DFT results

1. YInO₃ (yttrium indium oxide) (space group P6₃cm): r2SCAN theoretical density 5.97 g cm⁻³, ΔE vs. competing phases 4 meV atom⁻¹, atomization energy per atom 5.87 eV per atom
2. Na₈Th₃ZrTe₁₂(0 0 1) (space group C2): r2SCAN (remark: may be polar) E_surf 0.44 J/m^2
3. Y₂ScPt₂ (space group R3̄): r2SCAN cell volume per atom 23.0 Å³ per atom
4. Si₁₂O₂₃ (space group P2): HSE06 theoretical band-gap energy 5.67 eV
5. warwickite-type MgInO(BO₃): r2SCAN theoretical lowest direct bandgap 3.34 eV
6. PdCr₂O₆ (space group P2/m): r2SCAN shear modulus μ 118 GPa, elastic modulus (E) 302 GPa
7. LiPtAl₂(1 1 0) (space group Fm3̄m): r2SCAN E_surf 1.28 J/m^2
8. Co₂₈Ni(1 0 0) (space group I4̄3m): r2SCAN (remark: on (100), with the saddle 0.64 eV below the gas) Ea(H₂S(g) dissociative adsorption, r2SCAN) 0.00 eV